At the r2SCAN+rVV10 level, the ordered GeSe₀.₅S₀.₅ (110) surface (Pmc2₁, orthorhombic) (terminated by SeS over Ge) shows an outer atoms move out from slab middle (S) of -0.21 Å and an outer atoms move out from slab middle (Se) of 0.18 Å.
According to DFT (r2SCAN), the 3R-AgRhO₂ (011̄2) surface (terminated by O over AgRh) has an outer atoms move out from slab middle (O) of -0.11 Å.
According to DFT (r2SCAN), the (111) surface of Sr (Fm-3m) (ending in Sr over Sr) has an outer atoms move out from slab middle (Sr) of -0.05 Å.
According to DFT (r2SCAN), the EuCuOSe (001) surface (P4/nmm, tetragonal) (terminated by a half layer of Cu over Se) has an outer atoms move out from slab middle (Cu) of -0.82 Å.
According to DFT (r2SCAN), the BiCuW₂O₈ (001) surface (P1̄, triclinic) (terminated by a half layer of Bi over O) has an outer atoms move out from slab middle (Bi) of -0.34 Å.
At the DFT (r2SCAN) level, the Nb₄NiSi (100) surface (P4/mcc, tetragonal) (terminated by a half layer of Ni over Nb) shows an outer atoms move out from slab middle (Ni) of -0.09 Å.
At the DFT (r2SCAN) level, the hP12-tungsten diboride (101̄0) surface (P6₃/mmc, hexagonal) (terminated by a half layer of B over W₂B₃) shows an outer atoms move out from slab middle (B) of -0.12 Å.
At the r2SCAN+rVV10 level, the cadmium(II) telluride (101̄2) surface (P6₄22, hexagonal) (terminated by CdTe over CdTe and CdTe) shows an outer atoms move out from slab middle (Cd) of -1.00 Å and an outer atoms move out from slab middle (Te) of 0.27 Å.
According to DFT (r2SCAN), the Pt₅ZnAs (001) surface (P4/mmm, tetragonal) (terminated by a half layer of As over 2 Pt) has an outer atoms move out from slab middle (As) of -0.24 Å.
According to DFT (r2SCAN), the (10-10) surface of Zr5GaSn3 (P63/mcm) (ending in Sn over Zr) has an outer atoms move out from slab middle (Sn) of 0.03 Å.
At the DFT (r2SCAN) level, the Ru₂HfSi (111) surface (Fm3̄m, cubic) (terminated by a half layer of Hf over Ru) shows an outer atoms move out from slab middle (Hf) of -0.12 Å.
According to DFT (r2SCAN), the MnGa₃ (111) surface (P4₂/mnm, tetragonal) (terminated by a half layer of Ga over Ga) has an outer atoms move out from slab middle (Ga) of -0.08 Å.